Simulation summary

Calculations on the reaction C4H7O2* → C4H7O* + O* at a full inhibitor layer of butanoic acid (bound by nPrCOOH → C4H7O2* + ½ H2; 6.3 per nm²) on clean Ru(0001) surface (simulation cell cross-section 1.57 nm²) with transition-state theory on r2SCAN+rVV10 (remark: this method missed its lab check on layers' densities and losses; faster ways of decomposing weren't searched; the product can fall back, so it assumes a further step that takes 1 s; the products may lie far above their lowest places) yield a base-10 logarithm of the per-site net rate in s⁻¹ at 150 °C, assuming no competing reactions of -13.5, a base-10 logarithm of the per-site net rate in s⁻¹ at 250 °C, assuming no competing reactions of -10.9, a base-10 logarithm of the per-site net rate in s⁻¹ at 350 °C, assuming no competing reactions of -9.1 and a base-10 logarithm of the per-site net rate in s⁻¹ at 450 °C, assuming no competing reactions of -7.9. Calculations on the reaction [C2H5O]* + Ru(EtCp)2 → EtCp* + [C2H5O]Ru(EtCp) (Ru(EtCp)2 = bis(ethylcyclopentadienyl)ruthenium) at a full inhibitor layer of ethanol (bound by EtOH + OH* → C2H5O* + H2O; 5.9 per nm²) on amorphous HfO2 with 6.7 OH per nm² (1.19 nm² cell, gas at 10 Pa) with transition-state theory on rev-vdW-DF2//r2SCAN+rVV10 (remark: not checked against measurements; an inhibitor lifts off the surface, over an unknown barrier; from a constrained structure, not a true saddle; one patch of a glass that a learned potential made; the final products' energy is unknown; with estimated vibrations) yield a base-10 logarithm of the per-site net rate in s⁻¹ at 150 °C, assuming no competing reactions of -51.0, a base-10 logarithm of the per-site net rate in s⁻¹ at 250 °C, assuming no competing reactions of -41.6 and a base-10 logarithm of the per-site net rate in s⁻¹ at 350 °C, assuming no competing reactions of -35.2. With transition-state theory on r2SCAN+rVV10, we obtain for the reaction [CH2O]* + Hf(MeCp)2Me(OMe) → Me* + [CH2O]Hf(MeCp)2(OMe)* (Hf(MeCp)2Me(OMe) = methoxo(methyl)bis(methylcyclopentadienyl)hafnium) at a full inhibitor layer of trimethoxy(propyl)silane (bound by Si(nPr)(OMe)3 → SiC5H13O2* + CH2O* + ½ H2; 2.0 per nm²) on bare W(110) (1.48 nm² cell, gas at 10 Pa) (remark: not checked against measurements; from a constrained structure, not a true saddle; the product can fall back, so it assumes a further step that takes 1 s; with estimated vibrations) a base-10 logarithm of the per-site net rate in s⁻¹ at 150 °C, assuming no competing reactions of -14.0, a base-10 logarithm of the per-site net rate in s⁻¹ at 250 °C, assuming no competing reactions of -14.6 and a base-10 logarithm of the per-site net rate in s⁻¹ at 350 °C, assuming no competing reactions of -15.0. With transition-state theory on r2SCAN+rVV10, we obtain for the reaction Ru(tmm)(CO)3 → Ru(tmm)(CO)2* + CO* (Ru(tmm)(CO)3 = tricarbonyl(trimethylenemethane)ruthenium) at a full inhibitor layer of ethanol (bound by EtOH → C2H5O* + ½ H2; 6.7 per nm²), less one molecule per cell, on bare TiN(100) (1.78 nm² cell, gas at 10 Pa) (remark: not checked against measurements; the product can fall back, so it assumes a further step that takes 1 s; with estimated vibrations) a base-10 logarithm of the per-site net rate in s⁻¹ at 150 °C, assuming no competing reactions of -23.0, a base-10 logarithm of the per-site net rate in s⁻¹ at 250 °C, assuming no competing reactions of -21.2 and a base-10 logarithm of the per-site net rate in s⁻¹ at 350 °C, assuming no competing reactions of -20.0. Calculations on the reaction AlMe3 → AlMe2* + Me* (AlMe3 = trimethylaluminium) at a full inhibitor layer of acetic acid (bound by AcOH + OH* → C2H3O2* + H2O; 5.4 per nm²), less one molecule per cell, on a-Al$_{2}$O$_{3}$ slab with 7.2 surface OH per nm² (at a gas pressure of 10 Pa, in a 1.11 nm² simulation cell) with transition-state theory on optB88-vdW//r2SCAN+rVV10 (remark: not checked against measurements; from a constrained structure, not a true saddle; one patch of a glass that a learned potential made; other bonds change too; the product can fall back, so it assumes a further step that takes 1 s; the reference layer relaxed to a lower form; the slab has a lower form; with estimated vibrations) yield a base-10 logarithm of the per-site net rate in s⁻¹ at 150 °C, assuming no competing reactions of -20.9, a base-10 logarithm of the per-site net rate in s⁻¹ at 250 °C, assuming no competing reactions of -17.8 and a base-10 logarithm of the per-site net rate in s⁻¹ at 350 °C, assuming no competing reactions of -17.4. Calculations on the reaction Ru(tmm)(CO)3 → Ru(tmm)(CO)2* + CO (Ru(tmm)(CO)3 = tricarbonyl(trimethylenemethane)ruthenium) at a full inhibitor layer of 3-hexyne (bound by hexyne + H* → C6H11*; 2.8 per nm²), less one molecule per cell, on OH-covered Cu$_{2}$O(100) (5.6 bridging OH per nm²), a model for native Cu oxide (at a gas pressure of 10 Pa, in a 1.43 nm² simulation cell) with transition-state theory on rev-vdW-DF2//r2SCAN+rVV10 (remark: not checked against measurements; with estimated vibrations) yield a base-10 logarithm of the per-site net rate in s⁻¹ at 150 °C, assuming no competing reactions of -18.4, a base-10 logarithm of the per-site net rate in s⁻¹ at 250 °C, assuming no competing reactions of -15.2 and a base-10 logarithm of the per-site net rate in s⁻¹ at 350 °C, assuming no competing reactions of -13.1. With transition-state theory on ωB97M-V//r2SCAN+rVV10, we obtain for the reaction N-H* + SiH3(NiPr2) → N-SiH2(NiPr2)* + H2 (SiH3(NiPr2) = (diisopropylamino)silane) on amorphous Si$_{3}$N$_{4}$ surface with 4.3 NH$_{2}$ nm⁻² and 4.3 NH nm⁻² (at a gas pressure of 10 Pa, in a 1.16 nm² simulation cell) (remark: r2SCAN+rVV10 missed its lab check on sticking probabilities; a lower path may exist; its edge-sharing tetrahedra may be unusually reactive; one patch of a glass that a learned potential made; the slab has a lower form; with estimated vibrations) a base-10 logarithm of the per-site net rate in s⁻¹ at 150 °C, assuming no competing reactions of -11.9, a base-10 logarithm of the per-site net rate in s⁻¹ at 250 °C, assuming no competing reactions of -10.2, a base-10 logarithm of the per-site net rate in s⁻¹ at 350 °C, assuming no competing reactions of -9.1 and a base-10 logarithm of the per-site net rate in s⁻¹ at 450 °C, assuming no competing reactions of -8.2. Calculations on the reaction O-[C3H9Si]* + Ru(EtCp)2 → O-Ru(EtCp)* + [C3H9Si]EtCp (Ru(EtCp)2 = bis(ethylcyclopentadienyl)ruthenium) at a full inhibitor layer of (dimethylamino)trimethylsilane (bound by SiMe3(NMe2) + H* → SiC3H9* + C2H7N; 2.5 per nm²), less one molecule per cell, on hydroxylated α-cristobalite SiO$_{2}$(101) (4.9 single silanols/nm²) (at a gas pressure of 10 Pa, in a 1.63 nm² simulation cell) with transition-state theory on r2SCAN+rVV10 (remark: not checked against measurements; a higher saddle may lie on the way; from a constrained structure, not a true saddle; the separated products may be too high; with estimated vibrations) yield a base-10 logarithm of the per-site net rate in s⁻¹ at 150 °C, assuming no competing reactions of -37.5, a base-10 logarithm of the per-site net rate in s⁻¹ at 250 °C, assuming no competing reactions of -30.9 and a base-10 logarithm of the per-site net rate in s⁻¹ at 350 °C, assuming no competing reactions of -26.4. With transition-state theory on rev-vdW-DF2//r2SCAN+rVV10, we obtain for the reaction O-[C3H9Si]* + Hf(NMe2)4 → O-Hf(NMe2)3* + [C3H9Si]NMe2 (Hf(NMe2)4 = tetrakis(dimethylamido)hafnium) at a full inhibitor layer of (dimethylamino)trimethylsilane (bound by SiMe3(NMe2) + H* → SiC3H9* + C2H7N; 3.0 per nm²), less one molecule per cell, on hydroxylated m-ZrO$_{2}$($\bar{1}$11) with 4.5 bridging OH/nm² (at a gas pressure of 10 Pa, in a 1.33 nm² simulation cell) (remark: not checked against measurements; from a constrained structure, not a true saddle; the separated products may be too high; with estimated vibrations) a base-10 logarithm of the per-site net rate in s⁻¹ at 150 °C, assuming no competing reactions of -22.6, a base-10 logarithm of the per-site net rate in s⁻¹ at 250 °C, assuming no competing reactions of -19.5 and a base-10 logarithm of the per-site net rate in s⁻¹ at 350 °C, assuming no competing reactions of -17.3. Calculations on the reaction HfCp2Cl2 → Hf(C5H5)2Cl* + Cl* (HfCp2Cl2 = dichlorobis(cyclopentadienyl)hafnium) on a-Ta$_{2}$O$_{5}$ slab with 4.7 surface OH per nm² (at a gas pressure of 10 Pa, in a 1.27 nm² simulation cell) with transition-state theory on ωB97M-V//r2SCAN+rVV10 (remark: r2SCAN+rVV10 missed its lab check on sticking probabilities; one patch of a glass that a learned potential made; the product can fall back, so it assumes a further step that takes 1 s; the slab has a lower form) yield a base-10 logarithm of the per-site net rate in s⁻¹ at 150 °C, assuming no competing reactions of -2.0, a base-10 logarithm of the per-site net rate in s⁻¹ at 250 °C, assuming no competing reactions of -1.9, a base-10 logarithm of the per-site net rate in s⁻¹ at 350 °C, assuming no competing reactions of -3.7 and a base-10 logarithm of the per-site net rate in s⁻¹ at 450 °C, assuming no competing reactions of -5.2. With transition-state theory on optB88-vdW//r2SCAN+rVV10, we obtain for the reaction C5H9O2* + H2 → tBuCOOH + H* at a full inhibitor layer of pivalic acid (bound by tBuCOOH → C5H9O2* + ½ H2; 3.4 per nm²) on clean Cu(111) surface (at a gas pressure of 10 Pa, in a 1.48 nm² simulation cell) (remark: r2SCAN+rVV10 missed its lab check on layers' densities and losses) a base-10 logarithm of the per-site net rate in s⁻¹ at 150 °C, assuming no competing reactions of -4.9, a base-10 logarithm of the per-site net rate in s⁻¹ at 250 °C, assuming no competing reactions of -3.5, a base-10 logarithm of the per-site net rate in s⁻¹ at 350 °C, assuming no competing reactions of -2.6 and a base-10 logarithm of the per-site net rate in s⁻¹ at 450 °C, assuming no competing reactions of -1.8. With transition-state theory on optB88-vdW//r2SCAN+rVV10, we obtain for the reaction MoO2Cl2 → MoO2Cl* + Cl* at a full inhibitor layer of butylphosphonic acid (bound by BuPO3H2 → PC4H10O3* + ½ H2; 5.9 per nm²) on clean Mo(110) surface (at a gas pressure of 10 Pa, in a 1.54 nm² simulation cell) (remark: not checked against measurements; from a constrained structure, not a true saddle; its electronic state is in doubt; the adsorbed precursor is ionized, so this holds only at about one per cell; the final products' energy is unknown; the inhibitors move aside, over an unknown barrier; with estimated vibrations) a base-10 logarithm of the per-site net rate in s⁻¹ at 250 °C, assuming no competing reactions of -51.9, a base-10 logarithm of the per-site net rate in s⁻¹ at 400 °C, assuming no competing reactions of -40.6 and a base-10 logarithm of the per-site net rate in s⁻¹ at 550 °C, assuming no competing reactions of -33.4.